Simulation summary

Crystal  Symmetry  Theory  Result
ZrAs2  Pnma  DFT (r2SCAN)  Re εr at 633 nm wavelength 16; absorptive part ε2 of the complex permittivity for 633 nm light 20
Y2Co2Sn  C2/c  DFT (r2SCAN)  electric field gradient (EFG) Vzz at yttrium nuclei 4.88 ×10²¹ V/m²; quadrupole asymmetry parameter for yttrium 0.93; electric field gradient (EFG) Vzz at cobalt nuclei 2.76 ×10²¹ V/m²; quadrupole asymmetry parameter for cobalt 0.73; magnitude of CQ(Co) 28.1 MHz; maximum cobalt nuclear quadrupole resonance (NQR) frequency 5.68 MHz
Sc2Rh6C  Fm-3m  DFT (r2SCAN)  unscreened Drude plasma energy 5.15 eV; lowest plasmon excitation energy 9.86 eV; absorptance averaged over the solar spectrum in the opaque limit 41 %; luminous transmittance of a 10 nm thick film 18 %; average interband ε₂ between 800 and 2500 nm 35
LaMgAu4Zn2  R-3m  DFT (r2SCAN)  imaginary dielectric function ε2 (interband only) at 3 eV 8.7; imaginary dielectric function ε2 (interband only) at 5 eV 4.8
Cu3Co9O16  C222  r2SCAN+U  E_above_hull 5 meV/atom; calculated density 6.23 g/cm^3
Sr2FeGeO6  Fm-3m  r2SCAN+U  formation energy -2.4 eV/atom
CuAl2-type Ta2Ni  -  DFT (r2SCAN)  Fermi-level density of states 0.85 per eV per atom
Cs(H2SeO3)(HSeO3)  P1  DFT (r2SCAN)  energy separation ΔE to the next valence band 0.24 eV